DFT results

Crystal, Space group, System, Theory, Remark, Heat of formation [eV per atom], observed
CaCuPt4, "Cmmm, orthorhombic", -, PET-OMAD-S (machine-learned potential), -, -0.47, -
TlGa3Ge4Te4, Cm, "sheet, 1 layer", PBE+D3(BJ), -, -0.08, -
Ta2WPtSi2Ge2, "Pm, monoclinic", -, PET-OMat-S (machine-learned potential), -, -0.07, -
NiTiCl6, "R3, rhombohedral", -, DFT-LDA, doubtful: it includes the strain energy of another functional's geometry, -1.38, -
SrCl2, Pnnm, -, GGA-PBEsol, -, -2.50, "SrCl2 (cubic, Fm-3m): formation enthalpy = -2.864 eV/atom (298 K)"
CuGaI2Br2, "C2/m, monoclinic", -, PBE+D3(BJ), -, -0.63, -
MnCrGa2, "Fm-3m, cubic", -, DFT-LDA, -, 0.07, -
ordered GeTe0.75S0.25, "R3m, rhombohedral", -, GGA-PBE, -, -0.11, -
WC-type MoN, -, -, SevenNet-0 (machine-learned potential), -, -0.42, MoN (phase not stated): formation enthalpy = -17 kcal/mol
ordered BaZr0.5Ti0.5O3, "Fm-3m, cubic", -, SevenNet-l3i5+D3(BJ) (machine-learned potential), -, -3.25, -
OsPtO4, "Cmmm, orthorhombic", -, RPBE, -, -0.62, -
Zr3Cu3PdSi2, "P-62m, hexagonal", -, GGA-PBEsol, -, -0.64, -